## α-quartz silicon dioxide, Hf–O complex (Hf_Si–Oᵢ), charge state +2, total spin 1, approximate point group C1
PBEsol on HSE06 geometries results
remark: such values missed their lab check; not corrected for spin contamination
electron spin dipole-dipole part of the fine-structure parameter D: 47573 MHz
magnitude of the zero-field splitting parameter E (spin-spin contribution only): 178 MHz